First-principles data

Within RPBE on r2SCAN geometries, a substitutional Fe impurity at the Al site in ScAl (Pm-3m, cubic) (remark: not checked against measurements) is found to have a solution energy of Fe relative to bulk Fe and bulk Al of 0.41 eV.
Within RPBE on r2SCAN geometries, a substitutional Ge impurity at the W site in tungsten semicarbide (W₂C) (P-31m, trigonal) (remark: not checked against measurements) is found to have a solution energy of Ge relative to bulk Ge and bulk W of 2.89 eV.
Within RPBE on r2SCAN geometries, a substitutional Pd impurity at the P site in molybdenum phosphide (MoP) (P-6m2, hexagonal) (remark: not checked against measurements) is found to have a solution energy of Pd relative to bulk Pd and bulk P of 2.97 eV.
Within PBEsol on rescaled r2SCAN geometries, Cl bound to the Ir vacancy in iridium monosilicide (IrSi) (Pnma, orthorhombic) (Cl adjacent to 4 Si and 1 Ir, including the cost of creating the vacancy, HCl as Cl source with H₂ as by-product, elemental reservoir for the removed Ir) (remark: not checked against measurements) is found to have a solution energy without ZPE correction of 4.01 eV and an E_sol incl. r2SCAN ZPE of 4.01 eV.
A substitutional Hf impurity at the Nb site in niobium mononitride (NbN) (P-6m2, hexagonal) was studied in optB86b-vdW on r2SCAN geometries (remark: not checked against measurements), where its solution energy of Hf relative to bulk Hf and bulk Nb equals -0.39 eV.
Interstitial Sn in diniobium nitride (Nb₂N) (P-31m, trigonal) was studied in optB86b-vdW on r2SCAN geometries (remark: not checked against measurements; a lower, disordered structure isn't counted; it pushes an atom of N off its site), where its dissolution energy of Sn, referenced to bulk Sn equals 8.25 eV.
H bound to the Ta vacancy in Ta₄N₅ (I4/m, tetragonal) (H coordination: 1 N, incl. E_f(V_Ta) vs. elemental Ta, H source: H₂ gas) was studied in RPBE on rescaled r2SCAN geometries (remark: not checked against measurements), where its solution energy without ZPE correction equals 2.11 eV and its E_sol incl. r2SCAN ZPE equals 2.27 eV.
H trapped at a vacancy of C in Ti3SiC2 (P63/mmc) (H next to 6 Ti, including the vacancy's formation, H taken from H2 gas, removed C referred to the pure element) was studied in PBEsol on rescaled r2SCAN geometries (remark: not checked against measurements), where its solution energy without ZPE correction equals 1.37 eV and its E_sol incl. r2SCAN ZPE equals 1.40 eV.
Within r2SCAN on r2SCAN+rVV10 geometries, one H2 molecule in amorphous CaMgSi2O6 (at one cell's lowest site, centred 2.56 Å from the nearest atom of the undisturbed glass, closest contact H to O 2.37 Å) (remark: not checked against measurements; a learned potential made the glass) is found to have an incorporation energy relative to the isolated gas species (negative if bound) of 0.07 eV.
Within RPBE on r2SCAN geometries, Hf on Ni's site in NiSi (Pnma) (rich limits set by the pure elements or spontaneous vacancies, ignoring other compounds) (remark: not checked against measurements) is found to have a Hf impurity formation energy in the Ni-rich limit, referenced to bulk Hf of 2.08 eV and a Hf impurity formation energy in the Si-rich limit, referenced to bulk Hf of 1.15 eV.
Within PBEsol on rescaled r2SCAN geometries, C at a vacancy trap site in zirconium (Zr) (P6₃/mmc, hexagonal) (C coordination: 6 Zr, incl. E_f(vacancy), C source: CH₄, H₂ released) (remark: not checked against measurements; a site further from the vacancy may bind it more) is found to have a solution energy without ZPE correction of 1.84 eV and an E_sol incl. r2SCAN ZPE of 1.28 eV.
Within PBEsol on r2SCAN geometries, Na on Ni's site in Ni2Al3 (P-3m1) (rich limits set by the pure elements or spontaneous vacancies, ignoring other compounds) (remark: not checked against measurements) is found to have a Na impurity formation energy in the Ni-rich limit, referenced to bulk Na of 4.12 eV and a Na impurity formation energy in the Al-rich limit, referenced to bulk Na of 2.57 eV.
Pd on Zr's site in ZrN (Fm-3m) (rich limits set by the pure elements or spontaneous vacancies, ignoring other compounds) was studied in r²SCAN (remark: not checked against measurements), where its Pd impurity formation energy in the Zr-rich limit, referenced to bulk Pd equals 3.86 eV and its Pd impurity formation energy in the N-rich limit, referenced to bulk Pd equals 1.64 eV.
Within RPBE on r2SCAN geometries, a substitutional Ca impurity at the Mo site in dimolybdenum carbide (Mo₂C) (Pbcn, orthorhombic) (remark: not checked against measurements) is found to have a solution energy of Ca relative to bulk Ca and bulk Mo of 1.90 eV.
A substitutional Os impurity at the Nb site in niobium disilicide (NbSi₂) (P6₂22, hexagonal) was studied in RPBE on r2SCAN geometries (remark: not checked against measurements), where its solution energy of Os relative to bulk Os and bulk Nb equals 1.24 eV.
interstitial Ir in amorphous In₂O₃ (q = -1 e, Fermi level in mid-gap, arithmetic mean over the global-minimum sites of the cells) was studied in PBEsol on r2SCAN geometries (remark: not checked against measurements; a learned potential made the glass), where its E_sol (ref. bulk Ir) equals 1.79 eV and its solution energy relative to an isolated Ir atom equals -6.59 eV.